First-principles data

Formula & Symmetry & Case & Functional & Density of states within about 0.4 eV of the Fermi energy [states/eV per atom] & DOS spin polarization near E$_F$ [%] & Cell spin magnetic moment [Bohr magnetons] & max. atomic spin moment m$_s$ [Bohr magnetons] \\
\hline
USbTe & P4/nmm & neutral Sb-on-Te antisite, 24-atom cell & DFT-HSE06 & 0.346 & 42.42 & 20.02 & 2.668 \\